Simulation summary

Experimentally, Ga2O3 (R-3c) has a smallest direct gap of 5.32 eV (corundum). HSE06 gives alpha-gallium sesquioxide a calculated minimum direct energy gap of 4.87 eV.

When LiF (Fm-3m) is measured, the band gap is 14.2 eV (single crystal, direct). When LiF (phase not stated) is measured, the density is 2.64 g/cm³ (single crystal, 4 K). PBE0 gives wurtzite lithium fluoride (P6_3mc) a calculated minimum direct energy gap of 10.72 eV and a mass per unit volume of 2.16 g/cm3.

HSE06 gives SbSeI (antimony selenide iodide) (Pnma) a calculated minimum direct energy gap of 2.05 eV.

HSE06 predicts that YF3 (yttrium(III) fluoride) (P6_3/m) has a calculated minimum direct energy gap of 10.61 eV.